Calculated properties

| crystal | case | theory | remark | initial-state ΔBE(Zn 1s) vs. the Zn mean in the defect-free film [eV] | change in the atom's initial-state Zn 1s binding energy on introducing the defect [eV] |
|---|---|---|---|---|---|
| amorphous oxide of In and Zn in the atomic ratio 1:5 | Zn atom (bonded to 4 O; 3.15 Å from the defect) at interstitial H (charge -1; as a hydroxyl; nearest metals Zn at 2.5 Å, Zn at 2.5 Å, Zn at 2.5 Å, Zn at 2.6 Å and Zn at 3.1 Å) | r2SCAN | not checked against measurements; a learned potential made the glass; it may ionize in a larger cell; metals trap two of the electrons, and in HSE06 such forms are almost never as stable as charge +1; without the cell's charged background, about 0.2 eV higher per unit of positive charge; with the core hole its sign may differ | -0.25 | 0.03 |
| amorphous oxide of In and Zn in the atomic ratio 1:2 | Zn atom (bonded to 5 O; to 4 O without the defect; 4.00 Å from the defect) at interstitial H (charge -1; as a hydroxyl; nearest metals Zn at 2.3 Å, Zn at 2.5 Å, In at 2.6 Å, In at 2.6 Å and In at 2.8 Å) | r2SCAN | not checked against measurements; a learned potential made the glass; it may ionize in a larger cell; metals trap two of the electrons, and in HSE06 such forms are almost never as stable as charge +1; includes a lasting rearrangement of the glass; without the cell's charged background, about 0.2 eV higher per unit of positive charge; with the core hole its sign may differ | -0.51 | -0.42 |
| amorphous oxide of Ga and Zn in the atomic ratio 1:5 | Zn atom (bonded to 4 O; 2.93 Å from the defect) at interstitial H (charge -1; as a hydroxyl; nearest metals Zn at 2.5 Å, Zn at 2.5 Å, Zn at 2.8 Å, Zn at 2.9 Å and Ga at 3.0 Å) | r2SCAN | not checked against measurements; a learned potential made the glass; metals trap two of the electrons, and in HSE06 such forms are almost never as stable as charge +1; includes a lasting rearrangement of the glass; without the cell's charged background, about 0.2 eV higher per unit of positive charge; with the core hole its sign may differ | 0.09 | 0.21 |